Simulation summary

Task: estimate the r2SCAN result for Cd2SeS in P-4m2.
Answer: crystal density 5.138 g/cc, average nearest-neighbor distance 2.582 Å, average distance from S to its 4 nearest neighbors 2.562 Å and average distance from Se to its 4 nearest neighbors 2.644 Å

Task: estimate the r2SCAN result for the C$_2$SiTa(11-20) surface in R3m (slab thickness = 4.8 Å).
Answer: E$_{vac}$ − E$_F$ 4.5 eV

Q: What does PBE give for the C$_2$HfTa(110) surface in P4/mmm (slab thickness = 6.8 Å)?
A: The E$_{surf}$ is 1.5 J m⁻².

Q: What does PBEsol give for WZ AlAs?
A: The formation enthalpy is -0.4 eV per atom.
When AlAs (F-43m) is measured, the formation enthalpy is -27.8 kcal/mol (298 K).

Q: What does PBE give for the rutile HfO$_2$(100) surface (slab thickness = 7.3 Å)?
A: The average nearest-neighbor distance is 2.024 Å, the film thickness measured between the outermost atomic centers is 6.863 Å and the minimum interatomic distance is 1.998 Å.

Task: estimate the r2SCAN result for C$_2$Hf$_3$N$_3$SiZr$_3$ in Cm.
Answer: electronic DOS in a window of about ±0.4 eV centered on the Fermi energy 0.258 states/eV per atom

Task: estimate the PBE result for HfO$_4$Zr in Pmmn.
Answer: formation enthalpy -3.4 eV per atom

Task: estimate the AM05 result for Te substituting for Sb in Al4Sb3As in P-43m (1 in 12) (remark: doubtful: it includes the strain energy of another functional's geometry).
Answer: substitutional energy 0.4 eV